Task: estimate the PET-OMAD-S (machine-learned potential) result for HfZrO4 in P2/c.
Answer: atomic volume 14.0 A^3/atom

Q: What does OFR2 give for Ta2GeP in Pc, no. 7?
A: The atomic volume is 16.5 A^3/atom.